Simulation summary

cubic Y2O3 (Ia-3), Hf on Y's site next to Zr on Y's site, charge +1, spin 1/2, on the Y site with 6 O at a mean 2.28 Å and the Y site with 6 O at a mean 2.28 Å, about C1 symmetry, nucleus: Zr with 6 O at 2.11 to 2.26 Å, part of the defect and with the most spin by r2SCAN on HSE06 geometries (remark: hardly checked against measurements for such a metal; the orbital term is left out, and may be large; the isotropic part lacks core polarization; in a test radical the isotropic part was over 25% off the all-electron value) => axial hyperfine parameter b of ⁹¹Zr (defined by A∥ = a + 2b) -10.2 MHz
C (Fd-3m), substitutional Zr impurity (Zr_C), charge -1, spin 1/2, about D2d symmetry, nucleus: Zr with 12 C at 1.93 to 2.60 Å, part of the defect and with the most spin by DD-PBE0 on HSE06 geometries (remark: hardly checked against measurements for such a metal; the orbital term is left out, and may be large; the isotropic part lacks core polarization) => axial hyperfine parameter b of ⁹¹Zr (defined by A∥ = a + 2b) 14.4 MHz